Calculated properties

1. Pt3Ni, (100) film, about 8 Å thick, with V for the outermost Ni: PBEsol work function 5.40 eV
2. MgLa2Cu2 (space group P4/mbm), (101) surface, 7.0 Å film: optPBE-vdW work function 3.10 eV
3. tetragonal Hf5PtZn4 intermetallic (space group P4/mmm, tetragonal), (101) facet, 6.5 Å thick: HSE06 work function 4.02 eV
4. CrB-type SiY, (001) facet, 17.1 Å thick: r2SCAN work function 3.11 eV
5. LaGa3 (space group C2/m), (001) surface, 13.9 Å film: PBEsol work function 3.89 eV
6. orthorhombic Ag2Cu3Al8 intermetallic (space group Cmmm, orthorhombic), (110) facet, 20.5 Å thick: r2SCAN (remark: doubtful) work function 4.45 eV
7. FePt2 intermetallic, (10-10)-cut slab, about 13 Å thick, with chromium in place of the outermost iron: r2SCAN work function 5.02 eV
8. tetragonal BaPtZn3 intermetallic (space group I4mm, tetragonal), (100) facet, 8.8 Å thick: r2SCAN (remark: doubtful: the cells may differ in a second way, such as a distortion that only some of them made, so their differences needn't come from the stated change) work function 2.47 eV
9. tetragonal Co4Pt intermetallic (space group I4/m, tetragonal), (110) facet, 4.0 Å thick: PBEsol work function 4.30 eV
10. Cu8In (space group I4/mmm), (100) surface, 15.5 Å film: r2SCAN work function 4.32 eV
11. MgSc3In2 intermetallic, (110)-cut slab, about 8 Å thick, with gallium in place of the outermost indium: vdW-DF3-opt2 work function 3.93 eV
12. tetragonal SeTe2Y3 (space group I4/mmm, tetragonal), (110) facet, 8.9 Å thick: HSE06 work function 2.55 eV